DFT results

* KCdGeO3F in P-6m2, #187: HSE06@PBE theoretical energy band gap 2.53 eV
* Pt3AuPd2Cu6 in I4mm, +3% biaxial strain in the (100) plane: GGA-PBEsol theoretical energy band gap 0.00 eV
* C5H5BO4 in P21/c, #14, -2.4% biaxial strain in the (001) plane: rVV10 theoretical energy band gap 2.18 eV
* Ca2TaO4 in I4/mmm, #139: HSE06 theoretical energy band gap 0.00 eV
* C4H4N2O3 in P-1, #2, at 3 GPa: DD-r2SCANH theoretical energy band gap 4.88 eV
* CrMo4Ni in P3m1, #156: BEEF-vdW theoretical energy band gap 0.00 eV
* Sc3GeN in Pm-3m: LDA theoretical energy band gap 0.00 eV
* SnS2 in Fd-3m: LDA theoretical energy band gap 1.07 eV [experimental value: SnS2 (P-3m1): band gap 2.2 eV (n-type)]
* KO in Cmce, +1.5% uniaxial strain along [100]: B1WC theoretical energy band gap 3.81 eV
* YScZr6Cu4 in I4mm, #107: HSEsol theoretical energy band gap 0.00 eV
* ordered BaGeAs0.5P1.5 in C2, #5, +1.6% uniaxial strain along [001], other dimensions held: HSE06 theoretical energy band gap 1.05 eV
* C2Cl4N3P in Cmcm, #63, at 4 GPa: LDA theoretical energy band gap 3.25 eV
* Ba3RhC3N3 in P63/m: ωB97X theoretical energy band gap 4.78 eV
* Ni3AuSn2 in P6/mmm, P6/mmm order with 67% unlike pairs: HSE06 theoretical energy band gap 0.00 eV
* Ru21B6Sn2 in Fm-3m, #225, on the lattice of Co21B6Sn2: GGA-PBEsol theoretical energy band gap 0.00 eV
* NiPd2CuSn4 in C2/m, #12, +2.4% uniaxial strain along [001]: HISS theoretical energy band gap 0.00 eV